DFT results

* Sr6Ag2Zn (Fmmm): r2SCAN C11 35.7 GPa, C12 10.9 GPa, C13 16.7 GPa, C22 34.2 GPa, C23 11.2 GPa, C33 35.7 GPa